{"formula": "α-cristobalite SiO2(101) surface with 4.9 single silanol groups per nm²", "case": "band of the O-H stretch of OH bonded to Si (the higher in wavenumber of 2 such; one mode per cell) at the reacting site before the step O-SiH2I* + H2O → O-SiH2(OH)* + HI (earlier: SiH2I2 binds at O-H and loses I as HI), supercell cross-section 1.6 nm²", "xc": "r2SCAN+rVV10", "remark": "such values missed their lab check in r2SCAN+rVV10", "harmonic vibrational frequency [cm^-1]": 3838, "anharmonic vibrational frequency in the Morse approximation [cm^-1]": 3653, "harmonic wavenumber with deuterium substituted for hydrogen [cm^-1]": 2795}
{"formula": "β-Si3N4(0001) with 6.0 NH2 and 6.0 NH per nm²", "case": "etch step (*N)HfF3 + H2O(g) → *NH + HfF3(OH)(g) (H2O breaking the last Hf-N back bond; once the site has reacted with 2 HF; Hf in place of the reacting Si atom; the site also has a dative bond to *NH2), 1.50 nm² cell", "xc": "transition-state theory on RPBE//r2SCAN+rVV10", "remark": "r2SCAN+rVV10 missed its lab check on barriers; the products lie above the transition state", "log10 reaction rate (s⁻¹ per free site, from gas, 1 Torr, 25 °C)": -11.2, "log10 reaction rate (s⁻¹ per free site, from gas, 1 Torr, 250 °C)": -5.9, "log10 reaction rate (s⁻¹ per free site, from gas, 1 Torr, 600 °C)": -3.0}
{"formula": "the reaction C2H2* → CHC* + H* on Ru(0001)", "xc": "RPBE//rev-vdW-DF2", "remark": "not checked against measurements", "reaction energy relative to isolated adsorbed species, without coadsorbate interactions [eV]": -0.01}
{"formula": "amorphous In-Ga oxide (In:Ga = 1:1)", "case": "O atom (bonded to 3 In at 2.08 to 2.18 Å), defect-free, quenched sample 1", "xc": "r2SCAN", "remark": "such values missed their lab check; a learned potential made the glass", "oxygen-17 quadrupolar coupling C_Q [MHz]": 4.43, "electric field gradient asymmetry parameter": 0.33}
{"formula": "AlH2Br adsorbed on the Al-terminated (110) surface of γ-TiAl", "xc": "RPBE//rev-vdW-DF2", "remark": "the same calculation in rev-vdW-DF2 missed its lab check; a bond is so stretched that an adsorbate may be little more than its pieces", "adsorption energy, with more negative values meaning stronger binding [eV]": -1.61, "ΔEf (vs. Al(s), HBr(g), H2(g)) [eV]": -1.82}
{"formula": "Si-C bond breaking in the SiF3-CH(SiH3)2 model cluster for SiC or SiCO (etch species: OH⁻, solvent: water)", "case": "associative pathway, 3 additional explicit waters, etchant concentration 1 mol/L", "xc": "PBE0-D3(BJ)/SMD//B3LYP-D4", "remark": "this method missed its lab check; in ωB97M-V/SMD it lies below a neighboring minimum, so is no barrier from that side", "ΔG(separated reactants → TS3) at 25 °C with 4 H transfers in TS3 [kJ mol⁻¹]": 38.5}
{"formula": "*CH2CNH → *CHCNH + *H over Rh(111)", "xc": "r2SCAN+rVV10//rev-vdW-DF2", "remark": "not checked against measurements; the slab's lower magnetic state isn't used", "reaction energy relative to isolated adsorbed species, without coadsorbate interactions [eV]": 0.12}
{"formula": "amorphous HfO2 surface bearing 6.7 OH groups per nm²", "case": "reaction MoCl5 → MoCl4* + Cl* at a full inhibitor layer of aniline (bound by aniline + OH* → C6H6N* + H2O; 4.2 per nm²), 1.19 nm² surface unit cell, gas-phase pressure of 10 Pa", "xc": "transition-state theory on optB88-vdW//r2SCAN+rVV10", "remark": "not checked against measurements; an unconfirmed saddle; one patch of a glass that a learned potential made; the adsorbed precursor is ionized, so this holds only at about one per cell; with estimated vibrations", "log10 k_fwd (k_fwd in s⁻¹, adsorbed reactant) at 400 °C": -3.7}
{"formula": "isolated neutral Mn–Lu diatomic system", "case": "lowest-energy state found, classical scattering from the repulsive branch, as a function of c.m. collision energy", "xc": "scalar-relativistic r2SCAN", "remark": "not checked against measurements", "MTCS at 100 eV [Å²]": 3.78, "MTCS at 300 eV [Å²]": 2.50, "MTCS at 1000 eV [Å²]": 1.47, "MTCS at 3000 eV [Å²]": 0.813}
{"formula": "gaseous OsS3", "case": "name: osmium trisulfide", "xc": "ωB97M-V without VV10//ωB97X-D3(BJ)", "remark": "not checked against measurements", "average static electronic dipole polarizability [Å³]": 15.5}
{"formula": "tetragonal (P42/nmc) ZrO2 with Sn on 3.12% of the cation sites and uncompensated vacancies on 1.56% of the O sites", "case": "stress-free, one quasi-random Zr31SnO63 cell", "xc": "r2SCAN+rVV10", "remark": "this method missed its lab check", "relative energy (polar Pca2_1 phase = 0) [meV per formula unit]": 17.9}
{"formula": "gaseous pentacarbonyliron (Fe(CO)5)", "case": "C atom (bonded to O and Fe; the lower in binding energy of 2 such; one of 3 alike), molecule in isolation", "xc": "r2SCAN on r2SCAN+rVV10 geometries", "Bader effective charge of carbon in the ground state [e]": 0.97, "q_Bader(C) with the core hole (hole charge included) [e]": 0.42}